First-principles data

The reaction O-H* + TiCl4 → O-TiCl3* + HCl at a full inhibitor layer of bis(dimethylamino)dimethylsilane (bound by SiMe2(NMe2)2 + H* → SiC4H12N* + C2H7N; 2.1 per nm²) on amorphous SiO2 with 4.1 OH per nm² (1.45 nm² cell) was studied in r2SCAN+rVV10 (remark: one patch of a glass that a learned potential made; the slab has a lower form), where its Bader charge on the reacting O atom in the transition state equals -1.44 e, its Bader charge on the reacting H atom in the transition state equals 0.47 e, its Bader charge on the reacting Ti atom in the transition state equals 2.13 e and its Bader charge on the reacting Cl atom in the transition state equals -0.51 e.